| crystal | space group | system | functional | result |
|---|---|---|---|---|
| Ta2AsP | Imm2 | (010) surface, 5.1 Å film | DFT (PBE) | average nearest-neighbor distance 2.502 Å; vertical distance between the film's topmost and bottommost nuclei 3.677 Å; minimum interatomic distance 2.442 Å |
| rock-salt ScSb | Fm-3m | (001) surface, 11.8 Å film | DFT (PBE) | average nearest-neighbor distance 2.900 Å; vertical distance between the film's topmost and bottommost nuclei 9.125 Å; minimum interatomic distance 2.851 Å |
| Co2GeS2Se | P21 | (001) surface, 5.5 Å film | DFT (PBEsol) | average nearest-neighbor distance 2.189 Å; vertical distance between the film's topmost and bottommost nuclei 3.988 Å; minimum interatomic distance 2.116 Å |
| PbSnO2 | P4/nmm | free-standing 2D crystal, 1 layer | PBE+D3(BJ) | average nearest-neighbor distance 2.279 Å; vertical distance between the top and bottom atoms 2.401 Å; lattice parameter a 3.905 Å |